DFT results

We ran MACE-MPA-0 (machine-learned potential) on trigonal Zn2HgO3 (No. 156) (remark: without LO-TO splitting) and found that its maximum zone-center phonon frequency (no LO-TO splitting) is 548 cm⁻¹.
When tetragonal PdNd2O4 (No. 139) is calculated with SevenNet-0 (machine-learned potential) (remark: without LO-TO splitting), the maximum zone-center phonon frequency (no LO-TO splitting) is 707 cm⁻¹.
When trigonal MoTiSSe3 (No. 156) is calculated with rev-vdW-DF2, the D(E) averaged from about 0.2 eV below to about 0.2 eV above EF is 0.193 states/eV per atom.
When monoclinic Ge8Si7C (No. 8) (-0.8% uniaxial strain along [001]) is calculated with GFN1-xTB (tight binding), the strain energy is 0.487 meV per atom and the uniaxial stress (tension positive) is -0.882 GPa.
We ran PBEsol on cubic KAs2 (No. 227) and found that its B0 is 48 GPa.
We ran rev-vdW-DF2 on trigonal Pd4SnTe5Se5 (No. 156) (-2.25% uniaxial strain along [1-100]) and found that its D(E) averaged from about 0.4 eV below to about 0.4 eV above EF is 0.500 states/eV per atom, its strain energy is 2.298 meV per atom and its uniaxial stress (tension positive) is -1.256 GPa.
We ran PBEsol on α-cadmium indium selenide (-3.6% uniaxial strain along [100]) and found that its lowest optical phonon frequency at Γ (imaginary shown as negative) is 49.24 cm⁻¹.
When Sc2GeSiO7 (Cm) is calculated with rigid-ion Morse (force field), the volume is 12 A^3/atom.
We ran LAK on tetragonal MnFe2 (No. 139) (-4.5% uniaxial strain along [110]) (remark: doubtful) and found that its strain energy is -3.704 meV per atom and its uniaxial stress (tension positive) is 1.306 GPa.
When CrTiHfN3 (P3m1) (+2% biaxial strain in the (0001) plane) is calculated with LAK (remark: doubtful), the total magnetic moment per atom is 0.3 μB per atom.
We ran PBE on Fe3CoPt4Ni4 (Pmm2) (-1% uniaxial strain along [100]) and found that its total magnetic moment per atom is 1.3 μB per atom.
When unstrained FeCr2O4 (spinel, Fd-3m) is measured, the saturation moment per atom is 0.11 μB. When chromite (FeCr2O4) (-1% uniaxial strain along [110]) is calculated with PBEsol, the total magnetic moment per atom is 0.3 μB per atom.
We ran PBE on rhombohedral NiCo3GeSi3 (No. 146) (+2% biaxial strain in the (0001) plane) and found that its D(E) averaged from about 0.2 eV below to about 0.2 eV above EF is 0.395 states/eV per atom.
We ran r2SCAN on TiNiGe (Pnma) and found that its formation energy from the elements is -0.7 eV atom⁻¹.
When tetragonal CuBa2La2O6 (No. 139) is calculated with MACE-MPA-0 (machine-learned potential), the formation energy from the elements is -2.6 eV atom⁻¹.
When tetragonal FeCdSr2O4 (No. 139) (-0.8% biaxial strain in the (100) plane) is calculated with PET-OMat-S (machine-learned potential), the volume is 15 A^3/atom.
When monoclinic RbCSeF3 (No. 14) is calculated with PBE+D3(BJ) (remark: doubtful: it includes the strain energy of another functional's geometry), the formation energy from the elements is -1.4 eV atom⁻¹.
When trigonal ordered W0.5Mo0.5N (No. 164) (-4.5% uniaxial strain along [1-100], other dimensions held) is calculated with PET-OMat-S (machine-learned potential), the strain energy is 41.83 meV per atom and the uniaxial stress (tension positive) is -30.95 GPa.
We ran PET-OMat-S (machine-learned potential) on orthorhombic Ni2FeMn (No. 47) (remark: not the ground state; doubtful: it relaxed to a cell whose proportions differ from the given one's by over 8%) and found that its formation energy from the elements is 0.0 eV atom⁻¹.
When tetragonal SnBaO2 (No. 99) is calculated with LDA (remark: without LO-TO splitting), the maximum zone-center phonon frequency (no LO-TO splitting) is 335 cm⁻¹.
When marcasite-type RuAs2 (Pnnm) is calculated with PET-MAD-S 1.6 (machine-learned potential), the B0 is 145 GPa.
We ran SevenNet-l3i5 (machine-learned potential) on PdNiIn2Sn4 (P-3m1) and found that its stiffness matrix element C44 is 15.46 GPa, its Poisson's ratio from the Hill-averaged bulk and shear moduli is 0.399, its speed of sound (longitudinal, polycrystalline) is 3.062 km s⁻¹, its speed of sound (shear waves, polycrystal) is 1.254 km s⁻¹ and its θD from the mean sound velocity is 146.4 K.
When orthorhombic Nb2TiSi6 (No. 21) is calculated with PET-OMat-S (machine-learned potential), the B0 is 161 GPa.
We ran PBE on cubic PbMgLi2 (No. 225) (remark: without LO-TO splitting) and found that its maximum zone-center phonon frequency (no LO-TO splitting) is 306 cm⁻¹.
When monoclinic SnZrSe4 (No. 10) (+3% biaxial strain in the (100) plane) is calculated with LDA, the volume is 25 A^3/atom.
When orthorhombic GaInAsP (No. 25) is calculated with HSE06, the calculated direct band gap is 0.885 eV.
We ran MACE-MPA-0 (machine-learned potential) on orthorhombic NiFe4 (No. 69) and found that its volume is 12 A^3/atom.
When tetragonal ordered Ti0.25Zr0.75O2 (No. 139) is calculated with r2SCAN (remark: doubtful), the electron effective mass m* is 1.88 m₀.
When cubic ordered Hf0.25Zr0.75N (No. 221) (on the lattice of HfTi3N4) is calculated with PBEsol, the mean nearest-neighbor separation is 2.148 angstrom and the mean distance between the zirconium site and the 6 closest atoms is 2.148 angstrom.
We ran r2SCAN on tetragonal Fe2BaPAs (No. 107) (+1.2% uniaxial strain along [110]) and found that its average transverse strain is -0.341 %.
We ran PBE on orthorhombic ordered Sn0.5Si0.5O2 (No. 65) (+1% uniaxial strain along [001]) and found that its longest O–neighbour distance in the first coordination sphere is 2.296 angstrom and its average transverse strain is -0.309 %.
We ran PBE on rhombohedral TaLi2SbO6 (No. 148) and found that its θD from the mean sound velocity is 601.7 K.